r2SCAN meta-GGA gives Cl2 Cs2 Hf1 I4 (C2/m) a mean nearest-neighbour (NN) distance of cesium for a coordination number of 11 of 4.014 Å.